Simulation summary

crystal; symmetry; case; functional; remark; result
HfSe4Zr; -; 2D form, uniaxially strained in-plane by +2.4%, normal to a shortest lattice vector; PBE; -; electron affinity χ 5.05 eV
AuGeMn2; P4/mmm; -; PBE; -; enthalpy of formation 0.05 eV atom⁻¹
GeSe2Sn; Pmc2_1; -; rev-vdW-DF2; -; volume 25.4 A^3/atom
AlIn2O4Sc; P-3m1; -; PBE+U; doubtful; "elastic stiffness c44 39.98 GPa; Voigt-Reuss-Hill Poisson ratio ν_VRH 0.284; polycrystalline longitudinal elastic wave velocity v_l 6.103 km s⁻¹; v_t (polycrystal) 3.353 km s⁻¹; Debye temperature Θ_D from the average sound velocity 467.4 K"